Simulation summary

Crystal & Space group & System & Theory & Remark & Isotropic ¹⁷O hyperfine constant A_iso [MHz] & Anisotropic part b of the ¹⁷O hyperfine interaction (A∥ = a_iso + 2b) [MHz] & ¹⁷O quadrupolar coupling constant CQ [MHz] & ∫(ρ↑ − ρ↓) dV over the atom's Voronoi cell [electrons] \\
\hline
α-Al2O3 & R-3c & carbon-lanthanum pair (C_O–La_Al), charge +1, spin 1/2, about C1 symmetry, nucleus: O with 3 Al at 1.82 to 2.14 Å, 2.35 Å from the atom with the most spin & DD-PBE0 on HSE06 geometries & this charge is never the stable one & -91.1 & -20.4 & 2.49 & 0.122 \\